Simulation summary

At the DFT (PBE) level, Co3Sn2S2 in R-3m shows an a-axis lattice constant of 5.385 Å and a c-axis lattice parameter of 13.18 Å. In experiments on it, a = 5.361 Å (rhombohedral, 180 K).
According to DFT (PBEsol), CsRbSn4Cl5Br5 in P1 has a Hill-averaged shear modulus G_H of 10.48 GPa, a Hill-averaged Young's modulus of 26.40 GPa, a highest Γ-point phonon frequency of the simulation cell of 219.9 cm^-1, a formation energy referenced to the Cm phases of Cs2Sn4Cl5Br5 and Rb2Sn4Cl5Br5 of 0.773 meV atom⁻¹, a ν_H of 0.260 and a polycrystalline longitudinal sound velocity of 2.713 km s⁻¹.
According to DFT-LDA, a two-dimensional crystal of ZrTaSnS6 in Cm (1 layer) has a density of states within about 0.2 eV of the Fermi energy of 0.245 states/eV per atom.
At the DFT (PBE) level, MnFeCo in P3m1 shows a density of states within about 0.2 eV of the Fermi energy of 1.375 states/eV per atom and an average Fermi velocity of 2.930 10⁵ m/s.